## Ca4Sb2S in I-42d, -0.5% isotropic strain within the (001) plane
r²SCAN results
V/N: 28.3 Å^3/atom

## Fe4IrAl5 in P4/mmm, +1.6% biaxial strain in the (001) plane
GGA-PBEsol results
V/N: 12.1 Å^3/atom

## PtCo5Al6 in Cmmm
GGA-PBEsol results
V/N: 11.8 Å^3/atom

## ScNbCN in P-6m2
vdW-DF3-opt2 results
V/N: 11.2 Å^3/atom

## LaPt2SbAs in P4/nmm
r²SCAN results
V/N: 21.4 Å^3/atom

## NiPd5Si3 in I-4m2
HSEsol results
V/N: 14.4 Å^3/atom

## Sr4AuAg3 in Pmm2
GGA-PBEsol results
remark: doubtful: it relaxed to a cell whose proportions differ from the given one's by over 8%
V/N: 29.7 Å^3/atom

## Cu4Al in R-3m
EAM (force field) results
V/N: 12.4 Å^3/atom

## HfNbF6 in I4/mmm
r²SCAN results
V/N: 17.7 Å^3/atom

## rock-salt plutonium arsenide
LDA results
V/N: 23.2 Å^3/atom

## TiTaNi5Pt in Pmm2
r²SCAN results
V/N: 12.4 Å^3/atom

## CrPd2Au6 in C2/m
MACE-MPA-0 (machine-learned potential) results
V/N: 17.1 Å^3/atom